Within r2SCAN meta-GGA, EuV2PoO8 (space group I-4m2) is found to have a conduction-band effective mass of 3.60 mₑ.

Within r2SCAN meta-GGA, the 237Np Mössbauer spectrum of trigonal RbNaNpBr6 (rubidium sodium neptunium bromide) (space group P-31c, no. 163) is found to have a neptunium isomer shift referenced to NpAl2 of -2 mm/s.